## monoclinic hafnium(IV) oxide, Sn-on-Hf substitution adjacent to a Ta-on-Hf substitution, net spin 1 μB at charge -2 and 2 μB at charge -3
HSE06 results
remark: the pair isn't bound at some charges; the host also self-traps holes; such energies were too low in their lab check
classical (Franck-Condon) emission energy for radiative hole capture at charge -3: 4.76 eV

## rhombohedral perovskite lanthanum aluminium oxide, Co-on-Al substitution, net spin 0 μB at charge 0 and 1 μB at charge -1, in a metastable form at charge -1
r²SCAN results
remark: a lower electronic state was found; such energies were too low in their lab check
vertical emission energy for radiative electron capture at charge state 0: 0.35 eV
vertical optical ionization energy, electron to the conduction band, initial charge state -1: 2.73 eV
classical (Franck-Condon) emission energy for radiative hole capture at charge -1: 1.66 eV
vertical photoionization energy for hole emission from charge state 0: 4.04 eV

## α-aluminum(III) oxide (#167), Pt at an interstitial site, net spin 1 μB at charge -1 and 0 μB at charge -2, in a metastable form at charge -1
DD-r2SCAN results
remark: one charge is never the lowest (negative U); such values missed their lab check
vertical emission energy for radiative electron capture at charge state -1: 2.01 eV
vertical optical ionization energy, electron to the conduction band, initial charge state -2: 6.54 eV
classical (Franck-Condon) emission energy for radiative hole capture at charge -2: 3.61 eV
vertical photoionization energy for hole emission from charge state -1: 8.13 eV

## quartz (silicon(IV) oxide) (#154), C-on-O substitution adjacent to K at an interstitial site, net spin 1 μB at charge +2 and 2 μB at charge +1, in a metastable form at charge +1
HISS results
remark: it has rearranged away from the named sites; a lower electronic state was found; such values missed their lab check
vertical emission energy for radiative electron capture at charge state +2: 1.65 eV
vertical photoionization energy for hole emission from charge state +2: 7.33 eV

## rock-salt magnesium monoxide, C-on-O substitution, net spin 2 μB at charge 0 and 1 μB at charge -1
HSE06 results
remark: such energies were too low in their lab check
vertical emission energy for radiative electron capture at charge state 0: 1.60 eV
vertical optical ionization energy, electron to the conduction band, initial charge state -1: 4.00 eV
classical (Franck-Condon) emission energy for radiative hole capture at charge -1: 2.54 eV
vertical photoionization energy for hole emission from charge state 0: 4.94 eV

## 4H-carborundum (#186), Sc-on-Si substitution adjacent to interstitial C, on the quasi-cubic site of Si, net spin 1 μB at charge 0 and 0 μB at charge -1, in a metastable form at charge -1
HISS results
remark: such values missed their lab check
vertical emission energy for radiative electron capture at charge state 0: 0.69 eV
vertical optical ionization energy, electron to the conduction band, initial charge state -1: 1.96 eV
classical (Franck-Condon) emission energy for radiative hole capture at charge -1: 1.72 eV
vertical photoionization energy for hole emission from charge state 0: 2.99 eV

## diamond cubic elemental silicon, substitutional Al adjacent to substitutional In, net spin 0 μB at charge 0 and 1 μB at charge -1
DD-r2SCAN results
remark: such values missed their lab check
vertical emission energy for radiative electron capture at charge state 0: 0.37 eV
vertical optical ionization energy, electron to the conduction band, initial charge state -1: 0.76 eV
classical (Franck-Condon) emission energy for radiative hole capture at charge -1: 0.39 eV
vertical photoionization energy for hole emission from charge state 0: 0.78 eV

## cubic diamond (carbon), substitutional Y, net spin 0 μB at charge +1 and 1 μB at charge 0
HISS results
remark: the spin is unsure; may be a broken-symmetry spin state; such values missed their lab check
vertical emission energy for radiative electron capture at charge state +1: 4.26 eV
vertical optical ionization energy, electron to the conduction band, initial charge state 0: 4.51 eV
classical (Franck-Condon) emission energy for radiative hole capture at charge 0: 1.51 eV
vertical photoionization energy for hole emission from charge state +1: 1.75 eV

## wurtzite aluminium nitride, Ir-on-Al substitution, net spin 2 μB at charge -2 and 1 μB at charge -3, in a metastable form at charge -3
DD-r2SCAN results
remark: such values missed their lab check
vertical emission energy for radiative electron capture at charge state -2: 0.11 eV
vertical optical ionization energy, electron to the conduction band, initial charge state -3: 1.82 eV
classical (Franck-Condon) emission energy for radiative hole capture at charge -3: 4.83 eV
vertical photoionization energy for hole emission from charge state -2: 6.54 eV

## m-zirconium(IV) oxide, Mn-on-Zr substitution, net spin 1 μB at charge +2 and 2 μB at charge +1
HSE06 results
remark: the spin is unsure; may be a broken-symmetry spin state; such energies were too low in their lab check
vertical emission energy for radiative electron capture at charge state +2: 3.86 eV

## cubic diindium trioxide, Mo-on-In substitution adjacent to a vacant In site, on the In site with 6 O neighbours at a mean 2.18 Å and the In site with 6 O neighbours at a mean 2.19 Å, net spin 1 μB at charge +1 and 0 μB at charge 0
HSE06 results
remark: one charge is never the lowest (negative U); such energies were too low in their lab check
vertical emission energy for radiative electron capture at charge state +1: 0.41 eV
vertical optical ionization energy, electron to the conduction band, initial charge state 0: 2.51 eV

## antiferrodistortive strontium titanium trioxide, Hg-on-Ti substitution, net spin 0 μB at charge +2 and 1 μB at charge +1
DD-r2SCAN results
remark: one charge is never the lowest (negative U); depends on the cell's size; may include a distortion of the host itself; such values missed their lab check
vertical emission energy for radiative electron capture at charge state +2: 1.21 eV
vertical optical ionization energy, electron to the conduction band, initial charge state +1: 3.54 eV
classical (Franck-Condon) emission energy for radiative hole capture at charge +1: 0.21 eV
vertical photoionization energy for hole emission from charge state +2: 2.54 eV

## HfZrO4 (Pc), F on O's site next to interstitial H, on the O site with 1 Hf + 2 Zr neighbours at a mean 2.11 Å, net spin 0 μB at charge +2 and 1 μB at charge +1
HISS results
remark: one charge is never the lowest (negative U); the pair isn't bound at some charges; the host also self-traps holes; such values missed their lab check
classical (Franck-Condon) emission energy for radiative hole capture at charge +1: 4.73 eV

## wurtzite gallium mononitride, O-on-N substitution adjacent to H at an interstitial site, net spin 1 μB at charge +1 and 0 μB at charge 0, in a metastable form at charge +1
DD-r2SCAN results
remark: one charge is never the lowest (negative U); the pair isn't bound at some charges; such values missed their lab check
vertical emission energy for radiative electron capture at charge state +1: 1.03 eV
vertical optical ionization energy, electron to the conduction band, initial charge state 0: 3.29 eV
classical (Franck-Condon) emission energy for radiative hole capture at charge 0: 0.40 eV
vertical photoionization energy for hole emission from charge state +1: 2.66 eV

## InGaZnO4 (P2/m), Si on Ga's site next to a vacancy of In, with its cations ordered, on the In site with 6 O neighbours at a mean 2.19 Å, net spin 1 μB at charge -1 and 0 μB at charge -2
r²SCAN results
remark: such energies were too low in their lab check
vertical emission energy for radiative electron capture at charge state -1: 0.94 eV
vertical photoionization energy for hole emission from charge state -1: 0.86 eV

## hexagonal La2O3 (P-3m1), Sb on La's site, net spin 1 μB at charge -1 and 0 μB at charge -2, in a metastable form at charge -2
DD-r2SCAN results
remark: one charge is never the lowest (negative U); such values missed their lab check
vertical emission energy for radiative electron capture at charge state -1: 0.42 eV
vertical optical ionization energy, electron to the conduction band, initial charge state -2: 2.97 eV

## zinc-blende gallium monoarsenide (#216), Mo-on-Ga substitution, net spin 1 μB at charge 0 and 0 μB at charge -1
HISS results
remark: the spin is unsure; such values missed their lab check
vertical emission energy for radiative electron capture at charge state 0: 0.18 eV
vertical optical ionization energy, electron to the conduction band, initial charge state -1: 0.33 eV
classical (Franck-Condon) emission energy for radiative hole capture at charge -1: 1.39 eV
vertical photoionization energy for hole emission from charge state 0: 1.53 eV

## rutile (titanium(IV) oxide), Tc-on-Ti substitution, net spin 0 μB at charge +3 and 1 μB at charge +2
DD-r2SCAN results
remark: depends on the cell's size; the host also self-traps holes; such values missed their lab check
classical (Franck-Condon) emission energy for radiative hole capture at charge +2: 0.20 eV
vertical photoionization energy for hole emission from charge state +3: 1.96 eV

## β-trisilicon tetranitride (#176), P-on-Si substitution adjacent to a vacant N site, on the N site with 3 Si neighbours at a mean 1.74 Å, net spin 0 μB at charge -2 and 1 μB at charge -3
r²SCAN results
remark: it has rearranged away from the named sites; such energies were too low in their lab check
vertical emission energy for radiative electron capture at charge state -2: 0.13 eV
vertical optical ionization energy, electron to the conduction band, initial charge state -3: 2.71 eV
classical (Franck-Condon) emission energy for radiative hole capture at charge -3: 2.28 eV
vertical photoionization energy for hole emission from charge state -2: 4.86 eV

## ceria (ceric oxide), Sc-on-Ce substitution, net spin 1 μB at charge 0 and 0 μB at charge -1
HSE06 results
remark: such energies were too low in their lab check
vertical emission energy for radiative electron capture at charge state 0: 1.30 eV
vertical photoionization energy for hole emission from charge state 0: 2.33 eV

## Si2N2O (Cmc21), Cr on Si's site, net spin 1 μB at charge +1 and 2 μB at charge 0
HISS results
remark: such values missed their lab check
vertical emission energy for radiative electron capture at charge state +1: 5.71 eV
vertical photoionization energy for hole emission from charge state +1: 1.72 eV

## cubic boron monoarsenide (#216), Cu-on-B substitution, net spin 2 μB at charge 0 and 1 μB at charge -1
r²SCAN results
remark: the spin is unsure; such energies were too low in their lab check
vertical emission energy for radiative electron capture at charge state 0: 0.99 eV
vertical optical ionization energy, electron to the conduction band, initial charge state -1: 1.10 eV
classical (Franck-Condon) emission energy for radiative hole capture at charge -1: 0.28 eV
vertical photoionization energy for hole emission from charge state 0: 0.39 eV

## diamond-cubic Ge (Fd-3m), In on Ge's site next to a vacancy of Ge, net spin 0 μB at charge -1 and 1 μB at charge -2
DD-r2SCAN results
remark: it has rearranged away from the named sites; the spin is unsure; depends on the cell's size; such values missed their lab check
vertical emission energy for radiative electron capture at charge state -1: 0.31 eV
vertical optical ionization energy, electron to the conduction band, initial charge state -2: 0.34 eV
classical (Franck-Condon) emission energy for radiative hole capture at charge -2: 0.36 eV
vertical photoionization energy for hole emission from charge state -1: 0.39 eV

## cubic yttrium sesquioxide (#206), vacant Y site, on the Y site with 6 O neighbours at a mean 2.28 Å, net spin 3 μB at charge +2 and 2 μB at charge +1
HISS results
remark: the spin is unsure; such values missed their lab check
vertical emission energy for radiative electron capture at charge state +2: 3.67 eV